Within LAK on r2SCAN geometries, an O atom (bonded to 2 Ga and 1 Zn at 1.84 to 1.93 Å) in InGaZnO4 in a low-density amorphous state at 5.53 g/cm³ (defect-free, quenched sample 3) (remark: such values missed their lab check; a learned potential made the glass) is found to have a ¹⁷O C_Q of 5.65 MHz.